Computed values

formula; symmetry; theory; result
vanadium palladium telluride (V₂Pd₉Te); No. 123; r2SCAN; "average Bader charge of V 1.29 e; average Bader charge of Pd -0.31 e; average Bader charge of Te 0.21 e"
francium tin selenide (FrSnSe₃); No. 2; r2SCAN+rVV10; "average Bader charge of Fr 0.82 e; average Bader charge of Sn 1.32 e; average Bader charge of Se -0.71 e"
K2UTiS6; Cm; r2SCAN; "average Bader charge of K 0.85 e; average Bader charge of U 2.16 e; average Bader charge of Ti 1.87 e; average Bader charge of S -0.96 e"
Sr2FeScAsO3; P4/nmm; r2SCAN; "average Bader charge of Sr 1.55 e; average Bader charge of Fe 0.52 e; average Bader charge of Sc 2.00 e; average Bader charge of As -1.25 e; average Bader charge of O -1.46 e"
sodium magnesium manganese fluoride (Na₂MgMnF₆); No. 14; r2SCAN+U; "average Bader charge of Na 0.91 e; average Bader charge of Mg 1.79 e; average Bader charge of Mn 1.64 e; average Bader charge of F -0.87 e"
Sc(SH)S; No. 36; r2SCAN+rVV10; "average Bader charge of Sc 1.89 e; average Bader charge of H 0.04 e; average Bader charge of S -0.96 e"
Nb2V4W3; P-3m1; r2SCAN; "average Bader charge of Nb 0.35 e; average Bader charge of V 0.56 e; average Bader charge of W -0.97 e"
cobalt aluminum boride (Co₂AlB₂); No. 127; r2SCAN; "average Bader charge of Co -0.37 e; average Bader charge of Al 2.18 e; average Bader charge of B -0.71 e"
intermetallic CaPd₂Zn; No. 166; r2SCAN; "average Bader charge of Ca 1.41 e; average Bader charge of Pd -0.80 e; average Bader charge of Zn 0.19 e"
C₁₂H₁₇NO₃S; No. 2; r2SCAN+rVV10; "average Bader charge of C 0.14 e; average Bader charge of H 0.06 e; average Bader charge of O -1.33 e; average Bader charge of N -1.28 e; average Bader charge of S 2.62 e"
Y4PTeSe2; P2/m; r2SCAN+rVV10; "average Bader charge of Y 1.71 e; average Bader charge of P -2.16 e; average Bader charge of Te -1.48 e; average Bader charge of Se -1.61 e"
intermetallic TiTaCrRh; No. 216; r2SCAN; "average Bader charge of Ti 1.35 e; average Bader charge of Ta 0.76 e; average Bader charge of Cr -0.31 e; average Bader charge of Rh -1.81 e"
niobium iridium boride (Nb₂IrB₂); No. 71; r2SCAN; "average Bader charge of Nb 1.33 e; average Bader charge of Ir -1.23 e; average Bader charge of B -0.71 e"
lithium silver manganese bromide (Li₂AgMnBr₆); No. 1; r2SCAN+U+rVV10; "average Bader charge of Li 0.91 e; average Bader charge of Ag 0.64 e; average Bader charge of Mn 1.38 e; average Bader charge of Br -0.64 e"
intermetallic Mg₇Ga₄; No. 187; r2SCAN; "average Bader charge of Mg 1.47 e; average Bader charge of Ga -2.58 e"
KCrBrCl₂; No. 123; r2SCAN+U+rVV10; "average Bader charge of K 0.88 e; average Bader charge of Cr 1.35 e; average Bader charge of Br -0.72 e; average Bader charge of Cl -0.76 e"
ThPd; Pnma; r2SCAN; "average Bader charge of Th 1.50 e; average Bader charge of Pd -1.50 e"
sodium aluminum hydride (NaAlH₃); No. 44; r2SCAN; "average Bader charge of Na 0.87 e; average Bader charge of H -0.81 e"
C12H19NO6; P21; r2SCAN+rVV10; "average Bader charge of C 0.42 e; average Bader charge of H 0.16 e; average Bader charge of O -1.17 e; average Bader charge of N -1.09 e"
titanium tetrafluoride; No. 62; r2SCAN+rVV10; "average Bader charge of Ti 2.54 e; average Bader charge of F -0.64 e"
intermetallic HfFeZn₁₁; No. 12; r2SCAN; "average Bader charge of Hf 1.49 e; average Bader charge of Fe -0.08 e; average Bader charge of Zn -0.13 e"
BaPtZn; P63/mmc; r2SCAN; "average Bader charge of Ba 1.27 e; average Bader charge of Pt -1.36 e; average Bader charge of Zn 0.08 e"
CaMg9Zn2; I41/amd; r2SCAN; "average Bader charge of Ca 1.34 e; average Bader charge of Zn -4.05 e"
PdAu2Ga8; C2/m; r2SCAN; "average Bader charge of Pd -0.82 e; average Bader charge of Au -1.00 e; average Bader charge of Ga 0.35 e"